- VFeCoGe (space group F-43m): r2SCAN meta-GGA on-site magnetic moment m_V -0.14 μB, on-site magnetic moment m_Fe 1.13 μB, on-site magnetic moment m_Co 1.21 μB
- TiMn2Pt8 (space group C2/m): r2SCAN meta-GGA intraband plasma frequency 2.17 eV, root mean square (RMS) electron velocity on the Fermi surface 1.94 ×10⁵ m/s, ρ_0 × λ 23.3 ×10⁻¹⁶ Ω m², ħω_p,min 2.09 eV, maximum plasma energy ħω_p 2.22 eV, best-axis ρλ 20.8 ×10⁻¹⁶ Ω m²
- Na5CoO2Te (space group P4/mmm): r2SCAN meta-GGA ⟨μ_spin(Co)⟩ including induced moments 2 μB
- ScPdPt (space group P6_3/mmc): r2SCAN meta-GGA d_NN(Sc–Pd) 2.61 Å, closest Pt–Pt contact distance 2.77 Å